LaY5In6 in Immm; r²SCAN; real part ε_1 of the complex permittivity for 633 nm light: -4.1; imaginary part of the dielectric constant at a wavelength of 633 nm: 26